First-principles data

Crystal, Space group, Theory, Result, experimental value
Hf3GeO8, P-43m, DFT-r2SCAN, density 9.568 g/cm³; mean distance to the nearest neighbour 1.954 Å; lattice constant a 5.036 Å; mean distance from the Ge site to its 4 nearest neighbours 1.782 Å, -
Mg2STe, R3m, DFT-PBE, density 3.052 g/cm³; mean distance to the nearest neighbour 2.557 Å; lattice constant a 4.297 Å; lattice constant c 21.26 Å; mean distance from the Mg site to its 4 nearest neighbours 2.648 Å, -
Heusler Co2FeSn, Fm-3m, DFT-PBEsol, density 9.438 g/cm³; mean distance to the nearest neighbour 2.556 Å; lattice constant a 5.904 Å; mean distance from the Co site to its 8 nearest neighbours 2.556 Å, -
tungsten tantalum carbide (WTaC2), R-3m, DFT (LDA), density 15.41 g/cm³; mean distance to the nearest neighbour 2.183 Å; lattice constant a 3.097 Å; lattice constant c 15.14 Å; mean distance from the Ta site to its 6 nearest neighbours 2.199 Å, -
vanadium ruthenium cobalt germanide (V2RuCoGe2), Pmn2_1, DFT-PBEsol, density 8.467 g/cm³; mean distance to the nearest neighbour 2.423 Å; lattice constant a 3.780 Å; lattice constant b 5.976 Å; lattice constant c 7.069 Å; mean distance from the Ru site to its 12 nearest neighbours 2.650 Å, -
fcc Ni, -, DFT-PBEsol, density 9.372 g/cm³; mean distance to the nearest neighbour 2.450 Å; lattice constant a 3.465 Å; mean distance from the Ni site to its 12 nearest neighbours 2.450 Å, "density 8.91 g/cm³ (fc cubic, 293 K), a = 3.52 Å (fcc, 298 K)"
In5P2AsBi2, Cm, DFT-r2SCAN, density 6.076 g/cm³; mean distance to the nearest neighbour 2.648 Å; lattice constant a 23.02 Å; lattice constant b 4.428 Å; lattice constant c 6.292 Å; β of the conventional cell 105.8 °, -
ordered Hf0.5Ti0.5N, P-6m2, DFT-PBEsol, density 10.17 g/cm³; mean distance to the nearest neighbour 2.168 Å; lattice constant a 3.030 Å; lattice constant c 5.224 Å; mean distance from the Ti site to its 6 nearest neighbours 2.152 Å, -
scandium cadmium tin carbide (Sc4CdSnC2), P-6m2, DFT (LDA), density 5.204 g/cm³; mean distance to the nearest neighbour 2.472 Å; lattice constant a 3.277 Å; lattice constant c 14.93 Å; mean distance from the Sc site to its 3 nearest neighbours 2.245 Å, -
tantalum tungsten selenide (TaWSe4), P-6m2, rev-vdW-DF2, density 8.826 g/cm³; mean distance to the nearest neighbour 2.575 Å; lattice constant a 3.376 Å; lattice constant c 12.97 Å; mean distance from the Se site to its 3 nearest neighbours 2.575 Å, "W0.50Ta0.50Se2 (alloy, CdCl2 type, R-3m): density 8.999 g/cm³ (powder, X-ray density)"
ordered GaP0.2As0.8, I-4m2, DFT-PBEsol, density 5.096 g/cm³; mean distance to the nearest neighbour 2.426 Å; lattice constant a 3.975 Å; lattice constant c 28.02 Å; mean distance from the Ga site to its 4 nearest neighbours 2.432 Å, -
Al2Ga4P5Sb, Pm, DFT-PBEsol, density 3.921 g/cm³; mean distance to the nearest neighbour 2.376 Å; lattice constant a 6.808 Å; lattice constant b 3.933 Å; lattice constant c 9.642 Å; β of the conventional cell 90.06 °, -
BiK2SbTe4, C2/m, DFT-PBEsol, density 5.401 g/cm³; mean distance to the nearest neighbour 3.185 Å; lattice constant a 16.57 Å; lattice constant b 4.469 Å; lattice constant c 7.725 Å; β of the conventional cell 98.86 °, -
InGaSb2N4, Pm, DFT-r2SCAN, density 6.075 g/cm³; mean distance to the nearest neighbour 2.003 Å; lattice constant a 5.200 Å; lattice constant b 3.370 Å; lattice constant c 7.819 Å; β of the conventional cell 105.0 °, -
Sn2ZrTiO6, P4mm, DFT-r2SCAN, density 5.744 g/cm³; mean distance to the nearest neighbour 2.024 Å; lattice constant a 3.933 Å; lattice constant c 8.830 Å; mean distance from the Sn site to its 4 nearest neighbours 2.383 Å, -
cerium boride (CeB6), Pm-3m, DFT-PBEsol, density 4.975 g/cm³; mean distance to the nearest neighbour 1.819 Å; lattice constant a 4.090 Å; mean distance from the Ce site to its 24 nearest neighbours 3.004 Å, "density 4.82 g/cm³, a = 4.14 Å (CaB6 type (D21))"